Computed values

At the HSE06 on r²SCAN geometries level, an In atom (bonded to 5 O; 3.54 Å from the defect) at an O vacancy with one H 3.0 Å away (charge -1; as H on metal; the missing O was bonded to 1 In and 3 Zn; the metals nearest to the vacant site are Zn at 1.4 Å, Zn at 1.5 Å, In at 2.1 Å, Zn at 2.5 Å and Zn at 3.2 Å) in amorphous indium-zinc oxide (1:3 In:Zn) (remark: such values missed their lab check, which had only other elements; a learned potential made the glass; it may ionize in a larger cell; metals trap two of the electrons, and in HSE06 such forms are almost never as stable as charge +1) shows a quadrupole coupling C_Q of ¹¹⁵In of -185 MHz.